Compound & Symmetry & Case & Method & Remark & Theoretical smallest direct gap [eV] & experiment \\
\hline
In$_{2}$O$_{3}$ & R$\bar{3}$ & +0.75% shear, axes [11$\bar{2}$0] and [1$\bar{1}$00] & rev-vdW-DF2 & - & 1.216 & unstrained In2O3 (bixbyite, Ia-3): optical gap = 3.71 eV \\
GeSi$_{4}$C$_{5}$ & Imm2 & constrained to the SnSi$_{4}$C$_{5}$ lattice & DD-r²SCANH & - & 2.556 & - \\
YScAl2N4 & R3m & -2.4% biaxial strain in the (10-10) plane, other dimensions held & hybrid DFT (HSE06) & - & 2.164 & - \\
Al$_{5}$As$_{3}$Sb$_{2}$ & R3m & constrained to the Ga$_{5}$As$_{3}$Sb$_{2}$ lattice & hybrid DFT (HSE06) & - & 1.371 & - \\
Rb$_{2}$AuBr & R3m & constrained to the Rb$_{2}$AuI lattice & sX-LDA & - & 2.894 & - \\
Bi2VSbO8 & I-4 & - & DFT-PBEsol & - & 2.331 & - \\
Al$_{7}$P$_{6}$As & R3m & - & PBEsol0 & - & 3.635 & - \\
ScGaAlN3 & P3m1 & -1% uniaxial strain along [1-100] & M06-SX & - & 3.575 & - \\
Zr$_{2}$SnS$_{2}$Se$_{4}$ & P3m1 & uniaxially strained by -1.2% along [11$\bar{2}$0] & DFT (LDA) & doubtful: the gap is so narrow that the bands may be crossed or inverted & 0.765 & - \\
SrLi$_{2}$GeS$_{2}$Se$_{2}$ & C2 & -1% (001) biaxial strain & rev-vdW-DF2 & - & 1.618 & - \\
ZnHgTe$_{2}$ & Pmn2$_{1}$ & P = 1 GPa & DFT (r2SCAN) & - & 0.533 & - \\
BePbPAs & I2$_{1}$2$_{1}$2$_{1}$ & - & DFT (r2SCAN) & doubtful: the gap is so narrow that the bands may be crossed or inverted & 0.208 & - \\